DFT results

Task: estimate the WC result for Ba2Ga3Si3In2 (#5) (remark: doubtful: it includes the strain energy of another functional's geometry).
Answer: energy of mixing from BaGa3In and BaSi3In in the I4mm structure 22.18 meV/atom